Formula	System	Method	Remark	Optical permittivity along a	Optical permittivity along b	Optical permittivity along c
perovskite SrTiO$_3$:La,Al (1 La_Sr + 1 Al_Ti per 4 f.u.)	lowest arrangement found, (111) film at -2% biaxial strain, space group P1, pseudocubic axes a ≤ b ≤ c	DFT-PBEsol	the same calculation in PBEsol on the r2SCAN+rVV10 structure missed its lab check; for one orientation of the dopants	5.61	5.76	5.69
TiO$_2$ in the anatase structure	(101)-oriented film under +3% biaxial strain, space group C2/m, axes of the ideal anatase cell	DFT (LDA)	the same calculation in PBEsol on the r2SCAN+rVV10 structure missed its lab check	7.13	6.58	6.28
rutile-structured TiO$_2$ with 2 aluminum substituted for titanium and 1 missing oxygen atom per 8 formula units	film orientation: (100), biaxial strain: -2%, space group: P1, configuration: lowest in energy found, axes: ideal rutile cell	DFT-PBEsol	the same calculation in PBEsol on the r2SCAN+rVV10 structure missed its lab check	5.61	5.40	6.47